YGe2NbO8 (I-4) | MACE-MPA-0 (machine-learned potential) | frequency of the lowest Γ-point optical mode (negative values denote imaginary frequencies) 143.1 cm-1
1T-tin(IV) sulfide, biaxially strained by -0.5% in the (0001) plane | PBE+D3(BJ) | frequency of the lowest Γ-point optical mode (negative values denote imaginary frequencies) 203.0 cm-1
HfPtS4 (P2/m), biaxially strained by -2.4% in the (100) plane | SevenNet-0+D3(BJ) (machine-learned potential) | frequency of the lowest Γ-point optical mode (negative values denote imaginary frequencies) 41.68 cm-1
rutile magnesium difluoride (P42/mnm) | PBE+D3 | frequency of the lowest Γ-point optical mode (negative values denote imaginary frequencies) 79.94 cm-1